DFT results

Formula; Case; Theory; Remark; Result
hydroxylated (0001) surface of α-Al2O3 with OH coverages of 5.1 nm⁻² (terminal) and 5.1 nm⁻² (bridging); "Si atom (in C4H13N2Si; bonded to H and 2 N, and to O of the surface) of the adsorbed product of the step O-H* + SiH(NMe2)3 → O-SiH(NMe2)2* + HNMe2, surface coverage 0.73 nm⁻²"; PBEsol ΔSCF on r2SCAN+rVV10 geometries; "its lab check passed, but had no case like this; the product may have lower forms"; core-level Si 2p3/2 binding energy (from the vacuum level of the adsorbate-free surface, calibrated to one measured line) 106.42 eV
pristine (0001) facet of β-phase Si3N4; "Si atom (bonded to 3 C and N; Si-C 1.85 to 1.89 Å, Si-N 1.89 Å) of intact adsorbed SiMe3(NHSiMe3), surface coverage 0.67 nm⁻²"; r2SCAN ΔSCF on r2SCAN+rVV10 geometries; "its lab check passed, but had no case like this; the surface is metastable, as it has a lower form; at best metastable, as a reacted form is lower"; "core-level Si 2p3/2 binding energy (from the vacuum level of the adsorbate-free surface, calibrated to one measured line) 107.29 eV; core-level Si 2p3/2 binding-energy shift (relative to the substrate's own line) 0.48 eV; initial-state part of the Si 2p3/2 shift (relative to the substrate's own line) 0.24 eV; final-state (screening) part of the Si 2p3/2 shift (relative to the substrate's own line) 0.24 eV"
Si(100)-(2×1), with one OH and one H on each dimer, and every OH on the same side of the row; "surface Si atom (bonded to O and 2 Si, and to C of the adsorbate; 1.4 Å below the adsorbate-free surface's top heavy atom) beside reacted C2H2 (inserted into a surface Si-Si bond), coverage 0.85 per nm²"; HSE06 ΔSCF on r2SCAN+rVV10 geometries; "the surface is metastable, as it has a lower form; other products may be lower"; "core-level Si 2p3/2 binding energy (from the vacuum level of the adsorbate-free surface, calibrated to one measured line) 104.80 eV; core-level Si 2p3/2 binding-energy shift (relative to the substrate's own line) 1.12 eV"
clean monoclinic ZrO2(-111) surface; "Si atom (in Cl3Si; bonded to 3 Cl, and to Zr of the surface) of the adsorbed product of the step SiCl3* → SiCl2* + Cl* (earlier: Si2Cl6 dissociates at its bond to SiCl3; SiCl3 = trichlorosilyl), surface coverage 0.75 nm⁻²"; HSE06 ΔSCF on r2SCAN+rVV10 geometries; "its lab check passed, but had no case like this; the product may have lower forms"; core-level Si 2p3/2 binding energy (from the vacuum level of the adsorbate-free surface, calibrated to one measured line) 106.56 eV
pristine Cu2O (111) facet; Si atom (bonded to 3 C and Cl) of intact adsorbed SiMe3Cl, surface coverage 0.81 nm⁻²; r2SCAN ΔSCF on r2SCAN+rVV10 geometries; "its lab check passed, but had no case like this; another termination may be more stable; the surface is metastable, as it has a lower form; includes a rearrangement of the slab; at best metastable, as a reacted form is lower; less sure, as electrons probably drifted into a level that the hole pulls down"; core-level Si 2p3/2 binding energy (from the vacuum level of the adsorbate-free surface, calibrated to one measured line) 106.90 eV
bare 4H-SiC(11-20); "surface Si atom (bonded to 3 C, and to Cl of the adsorbate; 0.1 Å below the adsorbate-free surface's top heavy atom; Si-C 1.78 to 1.89 Å, Si-adsorbate Cl 2.26 Å) beside intact adsorbed HfCl4, coverage 0.93 per nm²"; HSE06 ΔSCF on r2SCAN+rVV10 geometries; its lab check passed, but had no case like this; "core-level Si 2p3/2 binding energy (from the vacuum level of the adsorbate-free surface, calibrated to one measured line) 105.96 eV; core-level Si 2p3/2 binding-energy shift (relative to the substrate's own line) 0.40 eV"
pristine (010) facet of β-phase Ga2O3; "Si atom (in Cl2Si; bonded to 2 Cl, and to 2 O of the surface) of reacted SiCl4 (split into Cl2Si (on O) and 2 × Cl (on Ga)), surface coverage 0.73 nm⁻²"; r2SCAN ΔSCF on r2SCAN+rVV10 geometries; "its lab check passed, but had no case like this; the surface is metastable, as it has a lower form; other products may be lower"; core-level Si 2p3/2 binding energy (from the vacuum level of the adsorbate-free surface, calibrated to one measured line) 108.72 eV
dimerized (100) surface of Si0.5Ge0.5 with (2×1) periodicity and one hydrogen atom adsorbed on each dimer atom; "surface Si atom (bonded to H, Si and Ge, and to Cl of the adsorbate; 0.1 Å below the adsorbate-free surface's top heavy atom) beside reacted InCl3 (inserted into a surface Ge-Si bond), surface coverage 0.82 nm⁻²"; HSE06 ΔSCF on r2SCAN+rVV10 geometries; "its lab check passed, but had no case like this; one random arrangement of the alloy; other products may be lower"; "core-level Si 2p3/2 binding energy (from the vacuum level of the adsorbate-free surface, calibrated to one measured line) 105.24 eV; core-level Si 2p3/2 binding-energy shift (relative to the substrate's own line) 1.24 eV"
a-Si2N2O with 1.7 NH2/nm², 3.4 OH/nm² and 3.4 NH/nm²; "surface Si atom (bonded to O and N, and to 2 O of the adsorbate; 1.6 Å below the adsorbate-free surface's top heavy atom) beside reacted RuO4 (turned into H2NO4Ru (with NH2 from the slab, on Si)), surface coverage 0.85 nm⁻²"; PBEsol ΔSCF on r2SCAN+rVV10 geometries; "its lab check passed, but had no case like this; one small patch, and a learned potential made the glass; the surface is metastable, as it has a lower form; other products may be lower; less sure, as electrons probably drifted into a level that the hole pulls down"; "core-level Si 2p3/2 binding energy (from the vacuum level of the adsorbate-free surface, calibrated to one measured line) 106.82 eV; core-level Si 2p3/2 binding-energy shift (relative to the substrate's own line) 0.36 eV"
adsorbate-free Pt (111) facet; "Si atom (in Cl2Si; bonded to 2 Cl, and to 2 Pt of the surface) of reacted SiH2Cl2 (split into Cl2Si (on Pt) and 2 × H (on Pt)), surface coverage 0.94 nm⁻²"; r2SCAN ΔSCF on r2SCAN+rVV10 geometries; "its lab check passed, but had no case like this; other products may be lower"; core-level Si 2p3/2 binding energy (from the Fermi level, calibrated to one measured line) 100.80 eV
dried amorphous SiO2, with strained, exposed Si and 1.4 free OH per nm²; "surface Si atom (bonded to 4 O, and to N of the adsorbate; 1.4 Å below the adsorbate-free surface's top heavy atom) beside intact adsorbed Zr(NMe2)4, coverage 0.69 per nm²"; PBEsol ΔSCF on r2SCAN+rVV10 geometries; "its lab check passed, but had no case like this; one small patch, and a learned potential made the glass; the surface is metastable, as it has a lower form"; "core-level Si 2p3/2 binding energy (from the vacuum level of the adsorbate-free surface, calibrated to one measured line) 108.70 eV; core-level Si 2p3/2 binding-energy shift (relative to the substrate's own line) 0.13 eV"
bare Ru(0001); Si atom (bonded to 3 O and C) of intact adsorbed Si(nPr)(OMe)3, coverage 0.63 per nm²; PBEsol ΔSCF on r2SCAN+rVV10 geometries; its lab check passed, but had no case like this; core-level Si 2p3/2 binding energy (from the Fermi level, calibrated to one measured line) 102.28 eV
bare Rh(111); "Si atom (in a molecule with no bond to the surface; bonded to 3 H and N) of intact adsorbed SiH3(NiPr2), coverage 1.01 per nm²"; PBEsol ΔSCF on r2SCAN+rVV10 geometries; "its lab check passed, but had no case like this; at best metastable, as a reacted form is lower; the hole is probably overscreened in this small cell; a charge-transfer final state, so the main line may lie higher"; core-level Si 2p3/2 binding energy (from the Fermi level, calibrated to one measured line) 100.85 eV
hydroxylated (0001) slab of wurtzite ZnO (bridging OH: 5.6 nm⁻²); "Si atom (bonded to 3 H and N, and to O of the surface; one of 2 alike) of intact adsorbed trisilylamine, surface coverage 0.92 nm⁻²"; HSE06 ΔSCF on r2SCAN+rVV10 geometries; "its lab check passed, but had no case like this; the slab has an unscreened polarization field; the slab's own field lowers the top's lines by roughly 0.2 eV against the substrate's; at best metastable, as a reacted form is lower; a bond of the surface opens"; core-level Si 2p3/2 binding energy (from the vacuum level of the adsorbate-free surface, calibrated to one measured line) 104.41 eV
adsorbate-free Cu (111) facet; Si atom (bonded to 3 N and C) of intact adsorbed SiMe(NMe2)3, surface coverage 1.14 nm⁻²; RPBE ΔSCF on r2SCAN+rVV10 geometries; "its lab check passed, but had no case like this; the hole is probably overscreened in this small cell"; core-level Si 2p3/2 binding energy (from the Fermi level, calibrated to one measured line) 102.04 eV
bare C54-TiSi2(001); "surface Si atom (bonded to 4 Ti and Si, and to Ta of the adsorbate; 0.1 Å above the adsorbate-free surface's top heavy atom) beside intact adsorbed Ta(NtBu)(NEt2)3, coverage 0.64 per nm²"; PBEsol ΔSCF on r2SCAN+rVV10 geometries; "its lab check passed, but had no case like this; the thin slab distorts; the surface is metastable, as it has a lower form; partly dissociated, with a bond stretched by over 18%; at best metastable, as a reacted form is lower; a bond of the surface opens"; "core-level Si 2p3/2 binding energy (from the Fermi level, calibrated to one measured line) 98.87 eV; core-level Si 2p3/2 binding-energy shift (relative to the substrate's own line) -0.28 eV"